Calculated properties

HSE06 ΔSCF on r2SCAN geometries run on a-InGaZnO (In:Ga:Zn = 4:1:1), Ga atom (neighbours O at 1.91, 1.94, 1.97, 1.97 and 1.99 Å; nearest metal Zn at 3.00 Å), quenched, defect-free, sample ID 5 (remark: not checked against measurements; a learned potential made the glass) finished: Ga 2p core-level shift (CLS) from the mean Ga binding energy in the pristine film = 0.17 eV
harmonic transition-state theory on RPBE//rev-vdW-DF2 run on the reaction SiH3CH3* → CH3* + SiH3* on Si-terminated tetragonal MoSi2(112) precovered with 6.5 CH3 per nm², 1.24 nm² cell (remark: the surface itself rearranges; the layer rearranges into a lower form than its reference; the layer has a lower arrangement that the search missed; the barrier may be far too high, as the path may not begin at the reactant's lowest pose; counts from the reactant's rearranged layer; the top may be too high, as its layer is in a higher form than the reactant's; may include a further rebuilding of the surface; the reactant is unbound in this method, so this means little) finished: log10 of the rate constant of the forward reaction in s⁻¹ at 200 °C = -31.6, log10 of the rate constant of the forward reaction in s⁻¹ at 300 °C = -24.2, log10 of the rate constant of the forward reaction in s⁻¹ at 400 °C = -19.1
DFT (r2SCAN) run on low-density amorphous InGaZnO4 (5.53 g/cm³), In atom (with a share of the trapped electrons; neighbours O at 2.11, 2.13, 2.38 and 2.56 Å; nearest metal In at 2.81 Å; 1.45 Å from the defect) at an O vacancy with one H 2.2 Å away (charge -1; as H on metal; the missing O was bonded to 2 In and 1 Ga; the metals nearest to the vacant site are In at 1.4 Å, In at 1.9 Å, Ga at 2.9 Å, Zn at 3.0 Å and Ga at 3.1 Å) (remark: such values missed their lab check, which had only other elements; a learned potential made the glass; it may ionize in a larger cell; metals trap two of the electrons, and in HSE06 such forms are almost never as stable as charge +1; the sign means little, as η is near 1) finished: ¹¹⁵In nuclear quadrupole coupling constant (C_Q) = 356 MHz, quadrupole asymmetry parameter η = 0.99
LAK on r2SCAN geometries run on AlSb:Si (F-43m, [Si] = 1.1×10²¹ cm⁻³, 6.25% of the Sb sublattice), neutral dopants in a periodic supercell, lattice constants fixed at the undoped r2SCAN+rVV10 values, without SOC (remark: not checked against measurements) finished: host-core-aligned shift of the valence band maximum (VBM) with doping = 0.119 eV, unfolded weight at the valence band edge Ev = 99 %, Si character at the top of the valence band = 3.8 %, shift of the conduction band minimum on doping, referenced to the host atomic cores = 0.078 eV, unfolded spectral weight of the conduction band minimum = 99 %, percentage contribution of silicon to the conduction band minimum (CBM) = 1.3 %